(111) cubic FeRuRhGe surface [F-43m, No. 216]
functional: r²SCAN
surface energy: 2.1 J/m²

(010) monoclinic Na7Mg8CdOF23 surface [Pm, No. 6]
functional: r²SCAN+rVV10
surface energy: 0.8 J/m²

Ta20C19 [C2/m], (001) surface
functional: r²SCAN
surface energy: 1.6 J/m²

Zr3O5Cl2 [C2/m], (001) surface
functional: r²SCAN
surface energy: 0.0 J/m²